DFT results

Cd(OH)F [R3m] by DFT-HSE06 → calculated direct band gap 4.00 eV
triclinic TlBi7In3IrTa4O28 [P1, triclinic] by DFT-HSE06 → calculated direct band gap 1.53 eV, calculated band gap in the presence of spin-orbit coupling 1.23 eV, volumetric mass density 9.04 g/cm^3, energy above the lowest-energy combination of other phases 33 meV atom⁻¹
Na4P2Se6 [C2/m] by DFT-HSE06 → calculated direct band gap 3.03 eV, calculated band gap in the presence of spin-orbit coupling 2.73 eV
orthorhombic Na2Sb2HTe2O12F [Imm2, orthorhombic] by DFT-HSE06 → calculated direct band gap 3.16 eV, calculated band gap in the presence of spin-orbit coupling 2.95 eV
rhombohedral In4TeSe3 [R-3m, rhombohedral] by DFT-HSE06 → calculated direct band gap 1.03 eV, calculated band gap in the presence of spin-orbit coupling 0.98 eV
tetragonal Mg11As4Se5 [I-4m2, tetragonal] by DFT-HSE06 → calculated direct band gap 2.20 eV, calculated band gap in the presence of spin-orbit coupling 2.15 eV
monoclinic La4Al2O9 [P2_1/c, monoclinic] by DFT-HSE06 → calculated direct band gap 5.77 eV, calculated band gap in the presence of spin-orbit coupling 5.74 eV, volumetric mass density 5.30 g/cm^3, energy above the lowest-energy combination of other phases -7 meV atom⁻¹
orthorhombic GeSi2O6 [Pbcn, orthorhombic] by DFT-HSE06 → calculated direct band gap 5.59 eV
monoclinic YPaO4 [C2/m, monoclinic] by HSEsol → calculated direct band gap 4.55 eV, volumetric mass density 8.49 g/cm^3, energy above the lowest-energy combination of other phases 15 meV atom⁻¹
Tl2Ti4O9 [P-1] by DFT-HSE06 → calculated direct band gap 3.93 eV
rhombohedral NiTi(PO4)2 [R3, rhombohedral] by r2SCAN+U → calculated direct band gap 2.72 eV
orthorhombic CdS2 [Pbca, orthorhombic] by DFT-HSE06 → calculated direct band gap 2.22 eV, calculated band gap in the presence of spin-orbit coupling 2.07 eV